Within r2SCAN meta-GGA, SrCaF in No. 129 is found to have a spectrally averaged (700–1350 nm) volume-normalised absorption of a small nanosphere in water of 11.8 μm² per μm³ and a spectrally averaged (400–700 nm) volume-normalised absorption of a small nanosphere in water of 62.9 μm² per μm³.